Relaxed structures from a DFT study of the aqueous cleavage of the Si-O bond of Si(OH)3-OAl(OH)3⁻ (a cluster model of a silicate of Al) by H3PO4; 3 further explicit waters

They can include metastable forms and fragments. Learned potentials proposed many of the starting structures.

An intermediate (1 Al, 15 H, 14 O, 1 P and 1 Si atoms, charge -1, singlet), relaxed in B3LYP-D4 in a continuum of water:
32
pbc="F F F"
O 3.511 1.799 0.169
Al 1.861 1.228 0.238
O 1.827 -0.424 1.047
O 0.842 2.18 1.334
O 1.311 1.086 -1.396
Si -0.035 0.547 -2.149
O -1.4 1.528 -2.376
O 0.494 0.89 -3.776
O -0.168 -1.125 -2.403
O -2.937 1.45 -0.312
P -1.991 0.423 0.453
O -0.8 0.146 -0.456
O -2.77 -0.773 0.898
O -1.45 1.18 1.736
O 0.215 -0.823 3.073
O -1.074 -2.773 1.577
O 0.968 -2.473 -0.295
H 3.97 1.955 1.005
H 1.262 -0.522 1.883
H -0.55 1.669 1.577
H -1.407 1.995 -3.224
H 1.455 0.842 -3.874
H 0.147 -1.376 -3.284
H -2.51 1.662 -1.198
H 0.879 3.144 1.263
H 0.536 -2.064 -1.085
H -0.436 -0.114 2.906
H -0.22 -1.624 2.698
H 1.56 -1.225 0.474
H -1.786 -2.128 1.321
H 0.224 -2.701 0.309
H -1.526 -3.579 1.866
